{"formula": "orthorhombic Al1 F5 Mn1", "sg": "Cmcm, orthorhombic", "xc": "r2SCANh", "E_g (r2SCANh) [eV]": 5.44, "offset of the lowest direct bandgap above the fundamental bandgap with the r2SCANh hybrid functional [eV]": 0.00}
{"formula": "rhombohedral Al1 Cr1 O3", "sg": "R3̄, rhombohedral", "xc": "r2SCANh", "E_g (r2SCANh) [eV]": 4.78}
{"formula": "monoclinic Br5 Mn1 Ru1", "sg": "C2/m, monoclinic", "xc": "r2SCANh", "E_g (r2SCANh) [eV]": 1.31, "offset of the lowest direct bandgap above the fundamental bandgap with the r2SCANh hybrid functional [eV]": 0.07}
{"formula": "orthorhombic F4 H2 Mn1", "sg": "Fdd2, orthorhombic", "xc": "r2SCANh", "E_g (r2SCANh) [eV]": 5.29, "offset of the lowest direct bandgap above the fundamental bandgap with the r2SCANh hybrid functional [eV]": 0.00}